DFT results

Calculations on an unsupported (011) nanosheet comprising 8 cationic layers of orthorhombic Pca21-ZrO2 (c as the polar axis, uptake of 1 NH3 per surface in a 38 Å² cell) with r2SCAN+rVV10 (remark: not checked against measurements) yield a bulk energy of the parent phase with respect to monoclinic P21/c bulk of 34.8 meV per cation.
With LDA on r2SCAN+rVV10 geometries, we obtain for a freestanding (011)-oriented nonpolar Pbcn HfO2 thin film with a thickness of 3 cation layers (pristine surface, indexed using lattice parameters 4.9, 5.7 and 5.2 Å) (remark: not checked against measurements) a bulk energy of the parent phase with respect to monoclinic P21/c bulk of 184.9 meV per cation.